Computed values

formula  symmetry  theory  remark  result
MgHfPt₂Sb₂  No. 122  r2SCAN+SOC  The undoped crystal's own electrons and holes change the coefficient by 10 μV/K or more up to 10¹⁹ per cm³ at 300 K, up to 10¹⁹ at 600 K and up to 10²⁰ at 900 K, and the second set's often at heavier doping and lower temperature too. Those values hang on the gap, and on giving electrons and holes the same relaxation time. HSE06 gives these bands a gap of 0.07 eV  undoped carriers of each sign (300 K) 1e+18 per cm³; undoped carriers of each sign (600 K) 5.9e+18 per cm³; undoped carriers of each sign (900 K) 1.7e+19 per cm³
ZrTi₂N₄  No. 63  HSE06+SOC  -  undoped carriers of each sign (300 K) 1e+20 per cm³; undoped carriers of each sign (600 K) 1.3e+20 per cm³; undoped carriers of each sign (900 K) 1.7e+20 per cm³
Ba₂Ca₂P₂S  No. 139  HSE06+SOC  -  undoped carriers of each sign (600 K) 1.3e+15 per cm³; undoped carriers of each sign (900 K) 9.9e+16 per cm³
BaSrPdO₃  No. 12  r2SCAN+SOC  The undoped crystal's own electrons and holes change the coefficient by 10 μV/K or more up to 10¹⁹ per cm³ at 600 K and up to 10²⁰ at 900 K, and the second set's often at heavier doping and lower temperature too. Those values, of which some even have their sign reversed, hang on the gap, and on giving electrons and holes the same relaxation time. r2SCAN usually makes a gap too narrow. HSE06 gives these bands a gap of 2.01 eV  undoped carriers of each sign (300 K) 2.8e+15 per cm³; undoped carriers of each sign (600 K) 1.7e+18 per cm³; undoped carriers of each sign (900 K) 1.8e+19 per cm³
ScSnSe₃  No. 36  r2SCAN+SOC  The undoped crystal's own electrons and holes change the coefficient by 10 μV/K or more up to 10²¹ per cm³ at 300 K, up to 10²¹ at 600 K and up to 10²¹ at 900 K, and the second set's often at heavier doping and lower temperature too. Those values, of which some even have their sign reversed, hang on the overlap, and on giving electrons and holes the same relaxation time. r2SCAN can close a real gap. HSE06 gives these bands no gap  undoped carriers of each sign (300 K) 1.7e+21 per cm³; undoped carriers of each sign (600 K) 1.7e+21 per cm³; undoped carriers of each sign (900 K) 1.7e+21 per cm³
MgAgAs-type ErNiSb  -  HSE06 hybrid DFT  -  undoped carriers of each sign (300 K) 1e+16 per cm³; undoped carriers of each sign (600 K) 1.6e+18 per cm³; undoped carriers of each sign (900 K) 1.1e+19 per cm³
Ta₃S₂  No. 39  r2SCAN+SOC  The undoped crystal's own electrons and holes change the coefficient by 10 μV/K or more up to 10²⁰ per cm³ at 300 K, up to 10²⁰ at 600 K and up to 10²¹ at 900 K, and the second set's often at heavier doping and lower temperature too. Those values hang on the overlap, and on giving electrons and holes the same relaxation time. r2SCAN can close a real gap. HSE06 gives these bands no gap  undoped carriers of each sign (300 K) 6.4e+19 per cm³; undoped carriers of each sign (600 K) 1.4e+20 per cm³; undoped carriers of each sign (900 K) 2.4e+20 per cm³
Sr6Si2NF  Fm-3m  HSE06+SOC  -  undoped carriers of each sign (300 K) 2.5e+15 per cm³; undoped carriers of each sign (600 K) 3.8e+17 per cm³; undoped carriers of each sign (900 K) 2.9e+18 per cm³
yttrium titanium oxysulfide  No. 139  r2SCAN+SOC  The undoped crystal's own electrons and holes change the coefficient by 10 μV/K or more up to 10¹⁸ per cm³ at 900 K, and the second set's often at heavier doping and lower temperature too. Those values hang on the gap, and on giving electrons and holes the same relaxation time. r2SCAN usually makes a gap too narrow. HSE06 gives these bands a gap of 1.91 eV  undoped carriers of each sign (600 K) 4.2e+15 per cm³; undoped carriers of each sign (900 K) 2.8e+17 per cm³
Zr3Ni4Bi2Sb2  I-42m  r2SCAN+SOC  The undoped crystal's own electrons and holes change the coefficient by 10 μV/K or more up to 10¹⁸ per cm³ at 600 K and up to 10¹⁹ at 900 K, and the second set's often at heavier doping and lower temperature too. Those values, of which some even have their sign reversed, hang on the gap, and on giving electrons and holes the same relaxation time. HSE06 gives these bands a gap of 0.59 eV  undoped carriers of each sign (300 K) 7.1e+14 per cm³; undoped carriers of each sign (600 K) 5.3e+17 per cm³; undoped carriers of each sign (900 K) 7.1e+18 per cm³
Mg₅ZnN₄  No. 59  r2SCAN+SOC  -  undoped carriers of each sign (900 K) 1.1e+16 per cm³
Zn4OS3  P-43m  r2SCAN+SOC  -  undoped carriers of each sign (900 K) 4.8e+15 per cm³
RbInTe₂  No. 140  HSE06+SOC  -  undoped carriers of each sign (900 K) 2.9e+15 per cm³
Ba3Si4  P42/mnm  HSE06+SOC  -  undoped carriers of each sign (300 K) 6.3e+16 per cm³; undoped carriers of each sign (600 K) 4.8e+18 per cm³; undoped carriers of each sign (900 K) 2.8e+19 per cm³
Cu₃AsSeS₃  No. 8  r2SCAN+SOC  The undoped crystal's own electrons and holes change the coefficient by 10 μV/K or more up to 10²⁰ per cm³ at 300 K, up to 10²¹ at 600 K and up to 10²¹ at 900 K, and the second set's often at heavier doping and lower temperature too. Those values hang on the overlap, and on giving electrons and holes the same relaxation time. r2SCAN can close a real gap. HSE06 gives these bands a gap of 0.39 eV  undoped carriers of each sign (300 K) 1.3e+20 per cm³; undoped carriers of each sign (600 K) 2e+20 per cm³; undoped carriers of each sign (900 K) 3.3e+20 per cm³
Cu9SbAs2S12  I-42m  HSE06+SOC  -  undoped carriers of each sign (300 K) 1.6e+14 per cm³; undoped carriers of each sign (600 K) 2.2e+17 per cm³; undoped carriers of each sign (900 K) 3.4e+18 per cm³
Ba3Co(CN)3  P63/m  HSE06+SOC  -  undoped carriers of each sign (600 K) 2.5e+15 per cm³; undoped carriers of each sign (900 K) 2.1e+17 per cm³
CuHg2AlTe4  Pmn21  HSE06+SOC  -  undoped carriers of each sign (600 K) 3e+15 per cm³; undoped carriers of each sign (900 K) 8.9e+16 per cm³
Cu₂CdGeTe₂S₂  No. 42  r2SCAN+SOC  The undoped crystal's own electrons and holes change the coefficient by 10 μV/K or more up to 10¹⁸ per cm³ at 300 K, up to 10¹⁹ at 600 K and up to 10²⁰ at 900 K, and the second set's often at heavier doping and lower temperature too. Those values, of which some even have their sign reversed, hang on the gap, and on giving electrons and holes the same relaxation time. r2SCAN usually makes a gap too narrow. HSE06 gives these bands a gap of 0.72 eV  undoped carriers of each sign (300 K) 1.3e+17 per cm³; undoped carriers of each sign (600 K) 3.9e+18 per cm³; undoped carriers of each sign (900 K) 1.8e+19 per cm³
Nb₅Ga₁₃  No. 65  r2SCAN+SOC  The undoped crystal's own electrons and holes change the coefficient by 10 μV/K or more up to 10²¹ per cm³ at 300 K, up to 10²¹ at 600 K and up to 10²¹ at 900 K, and the second set's often at heavier doping and lower temperature too. Those values hang on the overlap, and on giving electrons and holes the same relaxation time. HSE06 gives these bands no gap  undoped carriers of each sign (300 K) 3.2e+21 per cm³; undoped carriers of each sign (600 K) 3.3e+21 per cm³; undoped carriers of each sign (900 K) 3.4e+21 per cm³
Na₂PdSe₂  No. 36  HSE06+SOC  -  undoped carriers of each sign (900 K) 1.6e+16 per cm³
SrAg₂Te₂  No. 164  HSE06+SOC  -  undoped carriers of each sign (900 K) 1.2e+15 per cm³
La3SnO6  Cmc21  r2SCAN+SOC  The undoped crystal's own electrons and holes change the coefficient by 10 μV/K or more up to 10²⁰ per cm³ at 300 K, up to 10²⁰ at 600 K and up to 10²¹ at 900 K, and the second set's often at heavier doping and lower temperature too. Those values, of which some even have their sign reversed, hang on the gap, and on giving electrons and holes the same relaxation time. r2SCAN can close a real gap. HSE06 gives these bands no gap  undoped carriers of each sign (300 K) 8.1e+19 per cm³; undoped carriers of each sign (600 K) 1.6e+20 per cm³; undoped carriers of each sign (900 K) 2.4e+20 per cm³
CaCuSb  No. 194  HSE06+SOC  -  undoped carriers of each sign (300 K) 1.1e+18 per cm³; undoped carriers of each sign (600 K) 9.1e+18 per cm³; undoped carriers of each sign (900 K) 2.5e+19 per cm³